First-principles data

Q: What does r2SCAN+rVV10 give for SiH3 adsorbed on α-quartz SiO2(0001) with 9.7 geminal silanols per nm² (coverage 0.70 per nm², intact)?
A: The minimum nonbonded H(ads)···Si(surf) distance is 3.12 Å and the largest change in Si–H bond distance upon adsorption is 0.001 Å.

Q: What does r2SCAN+rVV10 give for Pt(MeCp)Me3 adsorbed on Si(100)-(2×1), with one F on each dimer atom (coverage 0.85 per nm², intact)?
A: The minimum nonbonded H(ads)···Si(surf) distance is 2.95 Å and the largest change in Pt–C bond distance upon adsorption is -0.019 Å.